1. RhIrGa2 [P4/mmm]: r²SCAN absorption cross section per particle volume (C_abs/V) for a small sphere immersed in water, 400 to 700 nm 15 μm²/μm³, absorption cross section per particle volume (C_abs/V) for a small sphere immersed in water, 700 to 1350 nm 6.8 μm²/μm³
2. TiIr5Al4 [P4/mmm]: r²SCAN absorption cross section per particle volume (C_abs/V) for a small sphere immersed in water, 400 to 700 nm 14 μm²/μm³, absorption cross section per particle volume (C_abs/V) for a small sphere immersed in water, 700 to 1350 nm 6.2 μm²/μm³
3. La2ScZrAs4 [P2/m]: r²SCAN absorption cross section per particle volume (C_abs/V) for a small sphere immersed in water, 400 to 700 nm 12 μm²/μm³, absorption cross section per particle volume (C_abs/V) for a small sphere immersed in water, 700 to 1350 nm 4.6 μm²/μm³
4. CaYAg2 [P4/mmm]: r²SCAN absorption cross section per particle volume (C_abs/V) for a small sphere immersed in water, 400 to 700 nm 40 μm²/μm³, absorption cross section per particle volume (C_abs/V) for a small sphere immersed in water, 700 to 1350 nm 6.2 μm²/μm³
5. Pt2Cu5Ga [Pbam]: r²SCAN absorption cross section per particle volume (C_abs/V) for a small sphere immersed in water, 400 to 700 nm 20 μm²/μm³, absorption cross section per particle volume (C_abs/V) for a small sphere immersed in water, 700 to 1350 nm 3.4 μm²/μm³
6. TiTaPdPt [P4mm]: r²SCAN absorption cross section per particle volume (C_abs/V) for a small sphere immersed in water, 400 to 700 nm 12 μm²/μm³, absorption cross section per particle volume (C_abs/V) for a small sphere immersed in water, 700 to 1350 nm 4.4 μm²/μm³
7. La4Pd3Bi8 [P-4m2]: r²SCAN+rVV10 absorption cross section per particle volume (C_abs/V) for a small sphere immersed in water, 400 to 700 nm 20 μm²/μm³, absorption cross section per particle volume (C_abs/V) for a small sphere immersed in water, 700 to 1350 nm 6.7 μm²/μm³
8. TiNbAl [Pnma]: r²SCAN absorption cross section per particle volume (C_abs/V) for a small sphere immersed in water, 400 to 700 nm 11 μm²/μm³, absorption cross section per particle volume (C_abs/V) for a small sphere immersed in water, 700 to 1350 nm 4.0 μm²/μm³
9. ScFePd6 [Fm-3m]: r²SCAN absorption cross section per particle volume (C_abs/V) for a small sphere immersed in water, 400 to 700 nm 12 μm²/μm³, absorption cross section per particle volume (C_abs/V) for a small sphere immersed in water, 700 to 1350 nm 4.6 μm²/μm³
10. La2ScPd3Sn4 [P-4m2]: r²SCAN absorption cross section per particle volume (C_abs/V) for a small sphere immersed in water, 400 to 700 nm 19 μm²/μm³, absorption cross section per particle volume (C_abs/V) for a small sphere immersed in water, 700 to 1350 nm 6.4 μm²/μm³
11. Ca2Mg3Au2Al [Cm]: r²SCAN absorption cross section per particle volume (C_abs/V) for a small sphere immersed in water, 400 to 700 nm 20 μm²/μm³, absorption cross section per particle volume (C_abs/V) for a small sphere immersed in water, 700 to 1350 nm 5.1 μm²/μm³
12. NiPd6Pt [P4/mmm]: r²SCAN absorption cross section per particle volume (C_abs/V) for a small sphere immersed in water, 400 to 700 nm 14 μm²/μm³, absorption cross section per particle volume (C_abs/V) for a small sphere immersed in water, 700 to 1350 nm 2.7 μm²/μm³
13. ScTaNb2C4 [P2/m]: r²SCAN absorption cross section per particle volume (C_abs/V) for a small sphere immersed in water, 400 to 700 nm 13 μm²/μm³, absorption cross section per particle volume (C_abs/V) for a small sphere immersed in water, 700 to 1350 nm 11 μm²/μm³
14. ordered ZrGe0.75Si0.25 [Pm]: r²SCAN absorption cross section per particle volume (C_abs/V) for a small sphere immersed in water, 400 to 700 nm 14 μm²/μm³, absorption cross section per particle volume (C_abs/V) for a small sphere immersed in water, 700 to 1350 nm 5.2 μm²/μm³
15. SrAg6In4 [P-6]: r²SCAN absorption cross section per particle volume (C_abs/V) for a small sphere immersed in water, 400 to 700 nm 21 μm²/μm³, absorption cross section per particle volume (C_abs/V) for a small sphere immersed in water, 700 to 1350 nm 2.6 μm²/μm³
16. NdIr2Ge2 [P4/nmm]: r²SCAN absorption cross section per particle volume (C_abs/V) for a small sphere immersed in water, 400 to 700 nm 18 μm²/μm³, absorption cross section per particle volume (C_abs/V) for a small sphere immersed in water, 700 to 1350 nm 5.5 μm²/μm³
17. HfCo4Sn [F-43m]: r²SCAN absorption cross section per particle volume (C_abs/V) for a small sphere immersed in water, 400 to 700 nm 11 μm²/μm³, absorption cross section per particle volume (C_abs/V) for a small sphere immersed in water, 700 to 1350 nm 3.1 μm²/μm³
18. TiPt5Zn2 [I4/mmm]: r²SCAN absorption cross section per particle volume (C_abs/V) for a small sphere immersed in water, 400 to 700 nm 8.8 μm²/μm³, absorption cross section per particle volume (C_abs/V) for a small sphere immersed in water, 700 to 1350 nm 2.7 μm²/μm³
19. ordered HfGa0.5Al1.5 [R-3m]: r²SCAN absorption cross section per particle volume (C_abs/V) for a small sphere immersed in water, 400 to 700 nm 10 μm²/μm³, absorption cross section per particle volume (C_abs/V) for a small sphere immersed in water, 700 to 1350 nm 3.3 μm²/μm³
20. InGa5Sn [P4/mmm]: r²SCAN absorption cross section per particle volume (C_abs/V) for a small sphere immersed in water, 400 to 700 nm 3.8 μm²/μm³, absorption cross section per particle volume (C_abs/V) for a small sphere immersed in water, 700 to 1350 nm 1.1 μm²/μm³
21. Y2Pt5Cu5 [Pmmm]: r²SCAN absorption cross section per particle volume (C_abs/V) for a small sphere immersed in water, 400 to 700 nm 19 μm²/μm³, absorption cross section per particle volume (C_abs/V) for a small sphere immersed in water, 700 to 1350 nm 4.4 μm²/μm³
22. VMoNiIr [Pmmm]: r²SCAN absorption cross section per particle volume (C_abs/V) for a small sphere immersed in water, 400 to 700 nm 7.7 μm²/μm³, absorption cross section per particle volume (C_abs/V) for a small sphere immersed in water, 700 to 1350 nm 3.1 μm²/μm³
23. Sr2Au3Al4Sb [P-4m2]: r²SCAN absorption cross section per particle volume (C_abs/V) for a small sphere immersed in water, 400 to 700 nm 17 μm²/μm³, absorption cross section per particle volume (C_abs/V) for a small sphere immersed in water, 700 to 1350 nm 5.9 μm²/μm³
24. CaNi2Si [Cmcm]: r²SCAN absorption cross section per particle volume (C_abs/V) for a small sphere immersed in water, 400 to 700 nm 24 μm²/μm³, absorption cross section per particle volume (C_abs/V) for a small sphere immersed in water, 700 to 1350 nm 5.9 μm²/μm³